Computed values

ordered Hf<sub>0.5</sub>Zr<sub>0.5</sub>O<sub>2</sub> (Pc, No. 7), complex formed by hafnium-site tantalum and hafnium-site scandium (TaHf–ScHf), polar orthorhombic phase, Hf and Zr in alternate (001) planes, charge -1, spin 1/2, about C1 symmetry, nucleus: Sc with 7 O at 2.07 to 2.39 Å, part of the defect, 3.52 Å from the atom with the most spin
functional: r²SCAN on HSE06 geometries
remark: transition-metal guests' couplings missed their lab check
isotropic ⁴⁵Sc hyperfine coupling constant A<sub>iso</sub>: -0.72 MHz
anisotropic hyperfine constant b of ⁴⁵Sc (A∥ = a + 2b): 0.23 MHz